First-principles data

Q: What does GGA-PBEsol give for the (10-10) face of Rh2Cr (P-62m) (18.4 Å thick film)?
A: The workfunction is 4.9 eV.